Simulation summary

formula & system & functional & remark & specific resistance of one spin channel alone (spin up) [fΩ m²] & specific resistance of one spin channel alone (spin down) [fΩ m²] \\
\hline
Co at the (114)[1-10] Σ9 STGB of fcc Rh & occupying Rh lattice sites, 3.26 solutes per nm² & r2SCAN + Landauer transport & this method missed its lab check on pure metals' clean boundaries; the functionals differ widely on the added resistance; what a magnetic solute adds depends strongly on the functional; may not be converged & 0.935 & 0.956 \\
Ni substituting for Al at the Σ3 (111)[1-10] symmetric tilt grain boundary in CsCl-type RuAl & GB solute coverage = 6.49 atoms nm⁻² & LDA + Landauer transport & the same calculation in r2SCAN missed its lab check on pure metals' clean boundaries; the functionals differ widely on the added resistance; the functionals differ on the solute's moment; may not be converged; its magnetic state is unsure & 3.48 & 3.48 \\